Calculated properties

crystal, symmetry, system, method, remark, result
(11-20) PtNi2Cu3 surface, No. 187, 3.9 Å thick film, HISS, doubtful: it includes the strain energy of another functional's geometry, surface energy 1.07 J/m²
(010) Zr3Co2Ga4 surface, No. 12, 8.1 Å thick film, DFT (r2SCAN), -, mean distance to the nearest neighbour 2.446 Å; distance between the film's outermost nuclei 6.775 Å; shortest distance between two atoms 2.353 Å
(100) SrMgAu5 surface, No. 119, 14.3 Å thick film, mBEEF, -, density of states within about 0.2 eV of the Fermi level 0.277 states/eV per atom
Ti5C3P2, No. 166, "V_Ti[0] center (site 2 of 3), 40-atom supercell, referenced to the pure elements", DFT (r2SCAN), -, defect formation energy 5.70 eV